First-principles data

transition-state theory on HSE06-D3(BJ)//r2SCAN+rVV10 gives the reaction O-H* + AlMe2(OiPr) → O-AlMe2* + iPrOH (AlMe2(OiPr) = isopropoxodimethylaluminium) at a full inhibitor layer of bis(dimethylamino)dimethylsilane (bound by SiMe2(NMe2)2 + H* → SiC4H12N* + C2H7N; 2.1 per nm²), less one molecule per cell, on amorphous SiO2 with 4.1 OH per nm² (1.45 nm² cell, gas at 10 Pa) (remark: not checked against measurements; one patch of a glass that a learned potential made; the reference layer relaxed to a lower form; the slab has a lower form; with estimated vibrations) a log10 of the site-normalised net rate (s⁻¹) at 150 °C, parallel reactions not considered of 2.8, a log10 of the site-normalised net rate (s⁻¹) at 250 °C, parallel reactions not considered of 4.3 and a log10 of the site-normalised net rate (s⁻¹) at 350 °C, parallel reactions not considered of 4.1.
PBEsol predicts that the Σ13 (52-70)[0001] symmetric tilt grain boundary in hcp Ru (remark: not checked against measurements) has a work of separation of 5.47 J m⁻².